Simulation summary

Q: What does PET-OMat-S+D3(BJ) (machine-learned potential) give for CsK2ScV2O8 (#164) (-3% uniaxial strain along [11-20])?
A: The energy relative to the unstrained cell is 5.124 meV/atom and the uniaxial stress, positive in tension is -3.397 GPa.